Formula & Space group & Case & Functional & Remark & Result \\
\hline
Rh2NiCu2Al5 & C2/m & under uniaxial strain of -0.8% in the [010] direction & RPBE & - & volume 14.4 Å³/atom \\
GaAlB2N4 & P3m1 & biaxially strained by -0.75% in the (0001) plane & GGA-PBEsol & - & out-of-plane strain normal to (0001) 0.213 % \\
Cs2PdI6 & I4/mmm & biaxially strained by -1% in the (001) plane & GGA-PBEsol & without LO-TO splitting & top zone-centre optical mode 213 cm⁻¹ \\
LiMgIn2 & F-43m & at p = 6 GPa & GGA-PBEsol & - & volume 19.4 Å³/atom \\